A surface Ni atom (bonded to 6 Al and 4 Ni, and to Cl of the adsorbate; 0.2 Å below the adsorbate-free surface's top heavy atom; one of 2 alike) beside reacted SiCl4 (split into Cl3Si (on Al and Ni) and Cl (on Al and Ni)) on clean NiAl(110) surface (adsorbed at a surface density of 1.08 × 10¹⁴ per cm²) was studied in r²SCAN on r²SCAN+rVV10 geometries (remark: other products may be lower), where its atoms-in-molecules (AIM) charge on Ni in the ground state equals -1.40 e and its Ni Bader charge (core-hole state, incl. hole charge) equals -0.62 e.